Calculated properties

## one adsorbed Cu atom on an Ru(0001) substrate
r2SCAN+rVV10 results
d_min(adatom–Ru) at the lowest-energy adsorption site: 2.50 angstrom
vertical adatom height in the most favourable adsorption site, referenced to the clean surface's outermost atom: 1.92 angstrom
Bader charge at the lowest-energy site: 0.07 e
absolute Hirshfeld spin moment of the adatom at its most stable site: 0.00 Bohr magnetons